V3Bi2S6 (P6_3/mcm, no. 193) by r2SCAN meta-GGA => Vzz(Bi) 81.9 ×10²¹ V/m², Bi quadrupolar asymmetry parameter ηQ 0.01, magnitude of CQ(Bi) 836 MHz, highest NQR transition frequency for Bi 139 MHz, Vzz(V) -4.54 ×10²¹ V/m², V quadrupolar asymmetry parameter ηQ 0.59
C3H9AlO9 (R-3, no. 148) by r2SCAN+rVV10 => Vzz(Al) -0.086 ×10²¹ V/m², Al quadrupolar asymmetry parameter ηQ 0.00, magnitude of CQ(Al) 0.305 MHz, highest NQR transition frequency for Al 0.091 MHz, Vzz(C) 4.35 ×10²¹ V/m², C quadrupolar asymmetry parameter ηQ 0.56
Al2AuNi3 (P4/mmm, no. 123) by r2SCAN meta-GGA => Vzz(Al) 0.34 ×10²¹ V/m², Al quadrupolar asymmetry parameter ηQ 0.00, magnitude of CQ(Al) 1.20 MHz, highest NQR transition frequency for Al 0.359 MHz
InZnZr6 (Pm-3, no. 200) by r2SCAN meta-GGA => Vzz(Zr) 11.0 ×10²¹ V/m², Zr quadrupolar asymmetry parameter ηQ 0.04, magnitude of CQ(Zr) 46.8 MHz, highest NQR transition frequency for Zr 14.0 MHz, Vzz(Zn) 0.00 ×10²¹ V/m², Vzz(In) 0.00 ×10²¹ V/m²
ZnMg15O16 (P4/mmm, no. 123) by r2SCAN meta-GGA => Vzz(Zn) 0.094 ×10²¹ V/m², Zn quadrupolar asymmetry parameter ηQ 0.00, magnitude of CQ(Zn) 0.276 MHz, highest NQR transition frequency for Zn 0.083 MHz
Rh2Ni6Cr3 (P-1, no. 2) by r2SCAN meta-GGA => Vzz(Rh) -2.00 ×10²¹ V/m², Rh quadrupolar asymmetry parameter ηQ 0.47
Ce2BrCl5 (Pm, no. 6) by r2SCAN+U => Vzz(Br) -7.19 ×10²¹ V/m², Br quadrupolar asymmetry parameter ηQ 0.78, magnitude of CQ(Br) 53.7 MHz, highest NQR transition frequency for Br 29.4 MHz
GaAuCu (P4_2/mmc, no. 131) by r2SCAN meta-GGA => Vzz(Cu) -1.29 ×10²¹ V/m², Cu quadrupolar asymmetry parameter ηQ 0.00, magnitude of CQ(Cu) 6.86 MHz, highest NQR transition frequency for Cu 3.43 MHz, Vzz(Ga) 15.7 ×10²¹ V/m², Ga quadrupolar asymmetry parameter ηQ 0.23
ZnCa11Sb9 (Iba2, no. 45) by r2SCAN+rVV10 => Vzz(Zn) -1.31 ×10²¹ V/m², Zn quadrupolar asymmetry parameter ηQ 0.96, magnitude of CQ(Zn) 3.86 MHz, highest NQR transition frequency for Zn 1.03 MHz
C6H10AuCl (P4_1, no. 76) by r2SCAN+rVV10 => Vzz(Cl) 17.2 ×10²¹ V/m², Cl quadrupolar asymmetry parameter ηQ 0.16, magnitude of CQ(Cl) 34.0 MHz, highest NQR transition frequency for Cl 17.1 MHz
Mn5Si (P4/mmm) by r2SCAN meta-GGA => Vzz(Si) -3.24 ×10²¹ V/m², Si quadrupolar asymmetry parameter ηQ 0.00
Zn3Ni2Co (Cmmm, no. 65) by r2SCAN meta-GGA => Vzz(Co) 0.72 ×10²¹ V/m², Co quadrupolar asymmetry parameter ηQ 0.99, magnitude of CQ(Co) 7.29 MHz, highest NQR transition frequency for Co 1.40 MHz
SrLaCoRuO6 (Pc) by r2SCAN+U => Vzz(Sr) -4.06 ×10²¹ V/m², Sr quadrupolar asymmetry parameter ηQ 0.61, magnitude of CQ(Sr) 29.9 MHz, highest NQR transition frequency for Sr 4.83 MHz, Vzz(La) -9.65 ×10²¹ V/m², La quadrupolar asymmetry parameter ηQ 0.45
Pt2BaO6 (P-31m, no. 162) by r2SCAN meta-GGA => Vzz(Ba) -9.65 ×10²¹ V/m², Ba quadrupolar asymmetry parameter ηQ 0.00, magnitude of CQ(Ba) 55.1 MHz, highest NQR transition frequency for Ba 27.5 MHz, Vzz(O) -10.4 ×10²¹ V/m², O quadrupolar asymmetry parameter ηQ 0.65
C18H30F2O2P2 (P-1) by r2SCAN+rVV10 => Vzz(F) 27.9 ×10²¹ V/m², F quadrupolar asymmetry parameter ηQ 0.17
Y2PdIn (P4/mmm) by r2SCAN meta-GGA => Vzz(In) -9.85 ×10²¹ V/m², In quadrupolar asymmetry parameter ηQ 0.00, magnitude of CQ(In) 184 MHz, highest NQR transition frequency for In 30.6 MHz
NiMgP (P-62m, no. 189) by r2SCAN meta-GGA => Vzz(Mg) -0.26 ×10²¹ V/m², Mg quadrupolar asymmetry parameter ηQ 0.27, magnitude of CQ(Mg) 1.24 MHz, highest NQR transition frequency for Mg 0.367 MHz, Vzz(Ni) -1.44 ×10²¹ V/m², Ni quadrupolar asymmetry parameter ηQ 0.54
Ni4Ca3Ge4 (I-43m, no. 217) by r2SCAN meta-GGA => Vzz(Ca) -5.47 ×10²¹ V/m², Ca quadrupolar asymmetry parameter ηQ 0.00, magnitude of CQ(Ca) 5.39 MHz, highest NQR transition frequency for Ca 1.16 MHz, Vzz(Ni) -0.40 ×10²¹ V/m², Ni quadrupolar asymmetry parameter ηQ 0.00
RuPd2Te2 (Ibam, no. 72) by r2SCAN meta-GGA => Vzz(Pd) 3.61 ×10²¹ V/m², Pd quadrupolar asymmetry parameter ηQ 0.88, magnitude of CQ(Pd) 57.7 MHz, highest NQR transition frequency for Pd 15.5 MHz, Vzz(Ru) -3.80 ×10²¹ V/m², Ru quadrupolar asymmetry parameter ηQ 0.71
TiNb2Au (P4mm) by r2SCAN meta-GGA => Vzz(Ti) 0.96 ×10²¹ V/m², Ti quadrupolar asymmetry parameter ηQ 0.00, magnitude of CQ(Ti) 5.75 MHz, highest NQR transition frequency for Ti 1.23 MHz
Nb3HfO6 (R-3, no. 148) by r2SCAN meta-GGA => Vzz(Hf) 10.7 ×10²¹ V/m², Hf quadrupolar asymmetry parameter ηQ 0.00, magnitude of CQ(Hf) 870 MHz, highest NQR transition frequency for Hf 186 MHz, Vzz(Nb) 5.14 ×10²¹ V/m², Nb quadrupolar asymmetry parameter ηQ 0.59
Zr3Cu3O (Fd-3m) by r2SCAN meta-GGA => Vzz(Zr) -4.82 ×10²¹ V/m², Zr quadrupolar asymmetry parameter ηQ 0.04, magnitude of CQ(Zr) 20.5 MHz, highest NQR transition frequency for Zr 6.15 MHz, Vzz(O) -1.81 ×10²¹ V/m², O quadrupolar asymmetry parameter ηQ 0.00
Y3Rh2Pd (P4/mmm) by r2SCAN meta-GGA => Vzz(Rh) 0.93 ×10²¹ V/m², Rh quadrupolar asymmetry parameter ηQ 0.00, Vzz(Pd) -0.78 ×10²¹ V/m², Pd quadrupolar asymmetry parameter ηQ 0.00, magnitude of CQ(Pd) 12.4 MHz, highest NQR transition frequency for Pd 3.72 MHz
LiNa2Br3 (Immm, no. 71) by r2SCAN+rVV10 => Vzz(Na) 0.075 ×10²¹ V/m², Na quadrupolar asymmetry parameter ηQ 0.20, magnitude of CQ(Na) 0.189 MHz, highest NQR transition frequency for Na 0.095 MHz, Vzz(Li) 0.023 ×10²¹ V/m², Li quadrupolar asymmetry parameter ηQ 0.85